DFT results

According to GGA-PBEsol, La5Au(110) (#123) (10.5 Å thick layer) has a DOS near E_F (about ±0.2 eV) of 1.424 states/eV per atom. According to WC, KCrTe2 (#166) has a highest spin moment of any atom of 2.929 μ_B.